Computed values

Q: What does mBEEF give for a monoclinic Al3As3InSb(010) slab [Cm] (6.3 Å thick) (remark: doubtful: it includes the strain energy of another functional's geometry)?
A: The specific surface energy is 0.71 J m⁻².

Task: estimate the PBEsol result for the (10-10) surface of Sc2TeSe [R-3m] (11.4 Å film).
Answer: specific surface energy 0.98 J m⁻²

Q: What does r²SCAN give for a hexagonal GeNi3Si(11-20) slab [P-6m2] (9.5 Å thick)?
A: The specific surface energy is 1.71 J m⁻².

Q: What does HSE06 give for a hexagonal C2Nb4SSn(11-20) slab [P-6m2] (4.9 Å thick) (remark: doubtful: it includes the strain energy of another functional's geometry)?
A: The specific surface energy is 2.04 J m⁻².

Q: What does N12 give for a monoclinic Au2Mg3Zn4(010) slab [C2/m] (4.3 Å thick) (remark: doubtful: it includes the strain energy of another functional's geometry)?
A: The specific surface energy is 0.96 J m⁻².

Q: What does PET-OMAD-S (machine-learned potential) give for a tetragonal CaIrSn3(100) slab [I4mm] (4.7 Å thick)?
A: The specific surface energy is 0.66 J m⁻².

Q: What does PBEsol give for a tetragonal Pd8Rh(110) slab [I4/mmm] (17.4 Å thick)?
A: The specific surface energy is 1.91 J m⁻².

Task: estimate the rev-vdW-DF2 result for a monoclinic Pd2Pt2Sn(110) slab [C2/m] (10.2 Å thick) (remark: doubtful: it includes the strain energy of another functional's geometry).
Answer: specific surface energy 1.87 J m⁻²

Task: estimate the r²SCAN result for the (110) surface of ScAgCuIn [F-43m] (11.5 Å film).
Answer: specific surface energy 1.27 J m⁻²

Q: What does HSE06 give for a cubic Ni4PdS8(001) slab [F-43m] (9.4 Å thick) (remark: doubtful: it includes the strain energy of another functional's geometry)?
A: The specific surface energy is 0.41 J m⁻².

Q: What does HSE06 give for a monoclinic As4Ba3Si2(001) slab [C2/c] (12.9 Å thick)?
A: The specific surface energy is 0.36 J m⁻².

Q: What does HSEsol give for the (101) surface of La4RhPd [P4/mcc] (4.7 Å film) (remark: doubtful: it includes the strain energy of another functional's geometry)?
A: The specific surface energy is 0.76 J m⁻².

Task: estimate the optB88-vdW result for a tetragonal IrSi2Y2(100) slab [P4/mbm] (9.7 Å thick) (remark: doubtful: it includes the strain energy of another functional's geometry).
Answer: specific surface energy 1.66 J m⁻²

Task: estimate the HSE06 result for an orthorhombic In4LaRu(001) slab [Pmma] (7.4 Å thick) (remark: doubtful: it includes the strain energy of another functional's geometry).
Answer: specific surface energy 1.04 J m⁻²

Task: estimate the PBEsol result for a trigonal As2C2Nb3Ti(11-20) slab [P3m1] (4.9 Å thick).
Answer: specific surface energy 2.50 J m⁻²

Q: What does PET-OMat-S (machine-learned potential) give for a monoclinic Ba3MoO6(010) slab [C2/m] (6.0 Å thick)?
A: The specific surface energy is 0.50 J m⁻².